gaseous Al(NH2NH)Cl2 / ωB97X-D3(BJ) / dipole moment: 4.66 D